| compound | space group | system | method | remark | result |
|---|---|---|---|---|---|
| amorphous phase of In-Ga-Zn-O with 5:1:6 cation stoichiometry | - | O atom (bonded to 2 In and 1 Ga; to 3 In and 1 Ga without the defect; 2.38 Å from the defect) at interstitial H (charge +1; as a hydroxyl; nearest metals In at 2.5 Å, In at 2.6 Å, In at 2.7 Å, Ga at 2.7 Å and Zn at 3.0 Å) | HSE06 on r²SCAN geometries | such values missed their lab check; a learned potential made the glass; the sign means little, as η is near 1 | ¹⁷O QCC (C_Q) 4.38 MHz |
| tetragonal SrTiO3 | I4/mcm | Pt on Ti's site, charge +1, spin 1/2, about C1 symmetry, nucleus: O with 2 Ti at 1.88 to 2.04 Å and 2 Sr at 2.66 to 2.68 Å, 4.24 Å from the atom with the most spin | HSE06 | some of the distortion may be the host's own | oxygen-17 hyperfine interaction tensor eigenvalue closest to zero 0.85 MHz; principal component of A(¹⁷O) with the second-largest magnitude 0.92 MHz; principal component of A(¹⁷O) with the largest absolute value -8.02 MHz; core contribution to the ¹⁷O Fermi contact term 2.51 MHz |
| wurtzite AlN with 8.33% Zn and 8.33% Ti on the cation sublattice | - | (0001) film, biaxial strain ε = +3%, one Al₄₀Zn₄Ti₄N₄₈ quasirandom cell, lowest-lying unconstrained +P to −P path found, 48 f.u. | HSE06 on r²SCAN+rVV10 geometries | not checked against measurements | ferroelectric switching barrier 66.0 meV per formula unit |
| gas-phase dissociative electron attachment e⁻ + TeCl(OtBu) → TeCl + OtBu⁻ | - | - | B2GP-PLYP-D3(BJ)//ωB97X-D3(BJ) | not checked against measurements | thermodynamic threshold (T = 0 K) 0.56 eV |
| alpha-Al₂O₃ | R3̄c | Ge incorporated on the Al sublattice neighboring Zn incorporated on the Al sublattice, charge +1, spin 1/2, about C1 symmetry, nucleus: Al with 6 O at 1.85 to 1.95 Å, 1.86 Å from the atom with the most spin | PBEsol on HSE06 geometries | - | ²⁷Al quadrupolar coupling constant -1.78 MHz; atomic spin population (Voronoi partitioning) -0.001 electrons |
| reaction Ru(CH2CHCHCH2)(PhEt)* + O* → Ru(PhEt)* + CH2CHCHCH2O* on Ru(0001) precovered with 5.0 O per nm² | - | 1.59 nm² cell, PhEt: ethylbenzene | RPBE//rev-vdW-DF2 | a pose with a barely broken bond is lower; an adsorbed state may be short-lived; the barrier may be far too high, as the path may not begin at the reactant's lowest pose; only an estimate, as no saddle converged | ΔE‡ from the separately adsorbed reactants 1.59 eV |
| aqueous [Pd(C2H7NO)2]²⁺ | - | square planar, singlet, ligand bound by 2 alcohol OH and 2 amine N, protonated at coordinated alcohol O ×2; ligand, in any protonation state: ethanolamine | ωB97M-V/SMD//B3LYP-D4 with no outer waters | - | Wiberg bond order between palladium and the ligand's amine nitrogen 0.47; Wiberg index for Pd bonding to the coordinated alcohol OH of the ligand 0.25 |
| clean (101̄0) surface of wurtzite ZnO | - | Ti atom (in Cl2Ti; bonded to 2 Cl, and to 4 O of the surface) of the adsorbed product of the step TiCl3* → TiCl2* + Cl* (earlier: TiCl4 dissociates at its bond to Cl), surface coverage 0.75 nm⁻² | r²SCAN ΔSCF on r²SCAN+rVV10 geometries | not checked against measurements; the product may have lower forms; less sure for a transition metal in a compound | initial-state contribution to the Ti 2p3/2 core-level shift relative to Ti bonded to 4 Cl in gas-phase TiCl₄ -0.59 eV |